Simulation summary

| Crystal | Space group | System | Method | Remark | Result |
|---|---|---|---|---|---|
| Sn₇Ge | I4̄2m | - | HSE06 hybrid DFT | doubtful: the k-mesh, or the interpolation on it, may be too coarse | density of states within about 0.2 eV of the Fermi energy 0.399 states/eV per atom |
| W3V | Cmcm | - | MVS | - | density of states within about 0.2 eV of the Fermi energy 0.351 states/eV per atom |
| PbSn₂Si | P6̄m2 | uniaxial [0001] strain of -3%, laterally clamped | DFT-LDA | doubtful | density of states within about 0.2 eV of the Fermi energy 0.186 states/eV per atom |
| SrZnAg | P-6m2 | - | rSCAN | - | density of states within about 0.2 eV of the Fermi energy 0.554 states/eV per atom; average Fermi velocity 6.548 10⁵ m/s |
| rock-salt ZrN | Fm-3m | -2.4% biaxial strain in the (111) plane | DFT (PBEsol) | - | density of states within about 0.2 eV of the Fermi energy 0.311 states/eV per atom; average Fermi velocity 10.21 10⁵ m/s; mean in-plane normal stress in the tension-positive convention -11.36 GPa |
| Cu₃YAs₂ | P3̄m1 | using the YCu₃P₂ cell parameters | DFT (PBEsol) | - | density of states within about 0.2 eV of the Fermi energy 0.091 states/eV per atom |
| XA-type CoFe₂Si | - | - | HSE06 hybrid DFT | doubtful: the run may have ended in a false, metastable or unconverged electronic or spin state | density of states within about 0.2 eV of the Fermi energy 0.599 states/eV per atom; spin polarisation near the Fermi level -57.72 %; max. atomic spin moment m_s 3.038 μB |
| rocksalt zirconium carbide | - | -1.5% isotropic strain within the (110) plane | HSE06 hybrid DFT | - | density of states within about 0.2 eV of the Fermi energy 0.105 states/eV per atom; strain-induced change in total energy 10.12 meV atom⁻¹; mean in-plane normal stress in the tension-positive convention -8.489 GPa |
| HfNbCN | R3m | - | HSE06 hybrid DFT | - | density of states within about 0.2 eV of the Fermi energy 0.265 states/eV per atom; average Fermi velocity 7.931 10⁵ m/s |
| Sc₃BC₃ | P4/mmm | - | DFT-LDA | - | density of states within about 0.2 eV of the Fermi energy 0.309 states/eV per atom |
| BiAg₃ | Pmmn | - | DFT (PBEsol) | - | density of states within about 0.2 eV of the Fermi energy 0.338 states/eV per atom |
| GaIn₂NAs₂ | P3m1 | - | HSE06 hybrid DFT | - | density of states within about 0.2 eV of the Fermi energy 0.061 states/eV per atom; Hill-averaged shear modulus G_H 34.29 GPa; VRH Young's modulus 89.54 GPa; single-crystal elastic constant C11 123.7 GPa; single-crystal elastic constant C12 52.51 GPa; single-crystal elastic constant C13 44.29 GPa |